Q: What does r2SCAN+rVV10//rev-vdW-DF2 give for the reaction (CH3)2NNH2* → N(CH3)2* + NH2* on Ru(0001) precovered with 2.9 CH2CHCH2 per nm² (1.02 nm² cell) (remark: the same calculation in rev-vdW-DF2 missed its lab check on clean surfaces' barriers; any barrier to entering the layer is left out)?
A: The energy of the transition state relative to the gas-phase reactant is -0.83 eV.